{"compound": "Cs1 F6 K2 W1", "space_group": "P21/c", "method": "r²SCAN+U", "distance to the next valence band of its spin [eV]": 0.00}